ωB97X-D3(BJ) predicts that gaseous RhCp(C2Me2)(CO)⁺ (doublet, cation of: (2-butyne)(carbonyl)(cyclopentadienyl)rhodium) has a Hirshfeld spin population on the 2-butyne ligand of 0.09 and a Hirshfeld N$_α$ − N$_β$ for the carbonyl ligand of 0.04.